Calculated properties

amorphous SiO2 with 4.1 OH per nm², band of the O-H stretch of OH bonded to Si (2 modes per cell) at the reacting site before the step O-H* + SiMe3(NMe2) → O-SiMe2(NMe2)* + CH4, 1.5 nm² cell / PBEsol (remark: such values missed their lab check in r2SCAN+rVV10; one small patch, and a learned potential made the glass) / harmonic vibrational frequency (intensity-weighted average): 3743 cm-1